First-principles data

We ran GGA-PBEsol on CrCoPt6 in P4mm and found that its compression modulus is 261 GPa.

We ran r²SCAN on MgCu2TiTe4 in I-42m and found that its C33 is 65.40 GPa, its C44 is 15.69 GPa, its VRH Poisson's ratio is 0.374, its vL (polycrystal) is 3.680 km s⁻¹, its polycrystalline transverse sound velocity is 1.652 km s⁻¹ and its Debye temperature from elastic constants is 181.1 K.

We ran HSE on K2PdF3Cl in Amm2 and found that its E_form is -2.13 eV/atom.

When N in C2221 (external pressure of 1 GPa) is calculated with r²SCAN+D3(BJ), the photon energy at which the absorption coefficient reaches 10 μm⁻¹ is 8.268 eV, the reflectivity R(λ = 589 nm) is 3.666 %, the optical constant n at 589 nm is 1.474, the optical constant k at λ = 589 nm is 0.000, the optical constant n at 193 nm is 1.636 and the optical constant k at λ = 193 nm is 0.000. As measured, N2 (solid) at ambient pressure has a refractive index of 1.22 (4 K).

We ran LDA on C10H6B2F4N4 in C2/m (external pressure of 6 GPa) and found that its conduction-band effective mass is 3.76 mₑ.

We ran r²SCAN on Ag2HgSiS2Te2 in Aem2 and found that its calculated band gap is 1.01 eV.

We ran rev-vdW-DF2 on CrPTe3 in C2/m (+2% biaxial strain parallel to (001)) and found that its V/N is 27.5 Å³/atom.

When Sr2BiSbO6 in R-3 is calculated with HLE17, the calculated minimum direct band gap is 3.173 eV.

When Ga2Si2S7 in C2/m is calculated with HSE, the calculated minimum direct band gap is 2.249 eV.

When antifluorite Rb2O in Fm-3m is calculated with GGA-PBEsol, the compression modulus is 27 GPa.

We ran r²SCAN+SOC on ZrNbMo2Cr4C4 in I4mm (external pressure of 5 GPa) and found that its V/N is 11.3 Å³/atom.

When SeO3 in P-421c is calculated with HSE06+D3(BJ), the photon energy at which the absorption coefficient reaches 10 μm⁻¹ is 5.115 eV, the reflectivity R(λ = 589 nm) is 8.652 %, the optical constant n at 589 nm is 1.833, the optical constant k at λ = 589 nm is 0.000, the optical constant n at 193 nm is 1.887 and the optical constant k at λ = 193 nm is 1.011.

When VRu3 in I4/mmm (constrained to the VNi3 lattice) is calculated with GGA-PBEsol, the electronic DOS in a window of about ±0.2 eV centered on the Fermi energy is 0.782 states/eV per atom and the ⟨vF⟩ is 5.849 10⁵ m/s.

When Ni5Sn in C2/m (spins alternating (010) planes) is calculated with GGA-PBEsol, the magnetic moment is 0.00 μB per atom.

We ran SevenNet-l3i5 (machine-learned potential) on NaLiAuF6 in P-31c (remark: without LO-TO splitting) and found that its highest Γ-point phonon frequency is 527 cm^-1.

We ran r²SCAN+rVV10 on Mn2GeBr6 in P-31m and found that its compression modulus is 21 GPa.